{"formula": "a-InGaZnO4", "case": "reaction Zn-O + H2O → Zn-OH + H-O of one molecule with one Zn-O bond, at one 2.05 Å bond picked for a low transition state, with the attacked Zn bonded to 4 O, and the leaving O to 2 Ga and 2 Zn at angles of 99°, 113° and 126° to the bond, with the molecule beside it, before it reacts", "xc": "r2SCAN+rVV10", "remark": "a learned potential made the glass; other bonds change too", "Bader charge of the attacked Zn [e]": 1.36, "Bader charge of the leaving O [e]": -1.29, "Bader charge of the molecule's O [e]": -1.34, "Bader charge of the transferred H [e]": 0.66}
{"formula": "a-Zn2SiO4", "case": "reaction Zn-O + H2O → Zn-OH + H-O of one molecule with one Zn-O bond, at one 1.9 Å bond picked as typical, with the attacked Zn bonded to 4 O, and the leaving O to 1 Si and 2 Zn at angles of 113° and 119° to the bond, with the molecule beside it, before it reacts", "xc": "r2SCAN+rVV10", "remark": "a learned potential made the glass; other bonds change too", "Bader charge of the attacked Zn [e]": 1.32, "Bader charge of the leaving O [e]": -1.47, "Bader charge of the molecule's O [e]": -1.32, "Bader charge of the transferred H [e]": 0.66}